1. ZnCo₂Si [Fm3̄m, cubic]: DFT-PBEsol G 85 GPa, E 227 GPa